Calculated properties

| formula | space group | system | functional | remark | result |
|---|---|---|---|---|---|
| TiS2 | - | two-dimensional (2D) nanosheet | DFT (r2SCAN) | - | mean in-plane Young's modulus of the sheet 85.23 N/m |
| trigonal ordered CuAl0.5Ga0.5O2 | #164 | - | DFT (LDA) | doubtful | hole mass (harmonic mean over directions) 3.807 m_e |